First-principles data

## ordered HfTe0.5Se0.5 in Pc, monoclinic
mBEEF results
energy of mixing from HfSe and HfTe in the I41md structure: 59.66 meV/atom